Simulation summary

| Crystal | System | Functional | Remark | Result |
|---|---|---|---|---|
| amorphous In-Ga-Zn-O (In:Ga:Zn = 1:2:1) | In atom (bonded to 6 O; to 5 O without the defect; 2.58 Å from the defect) at interstitial H (charge +1; as a hydroxyl; nearest metals Zn at 2.4 Å, In at 2.6 Å, In at 2.6 Å, Ga at 2.9 Å and Ga at 3.0 Å) | r²SCAN | not checked against measurements; a learned potential made the glass; without the cell's charged background, about 0.2 eV higher per unit of positive charge; with the core hole its sign may differ | initial-state chemical shift of the In 1s binding energy from its mean in the defect-free film -0.02 eV; initial-state In 1s core-level binding energy shift relative to the same atom in the defect-free structure -0.32 eV |
| Si on S's site in free-standing monolayer 2H-MoS2 | - | dielectric-dependent range-separated hybrid r2SCAN | such values missed their lab check | transition level ε(-/0) measured from the VBM 1.25 eV; transition level ε(-/0) measured down from the CBM 1.50 eV; vacuum-referenced (0/-1) charge transition level -5.41 eV; transition level ε(2-/-) measured from the VBM 2.94 eV; transition level ε(2-/-) measured down from the CBM -0.19 eV; vacuum-referenced (-1/-2) charge transition level -3.72 eV |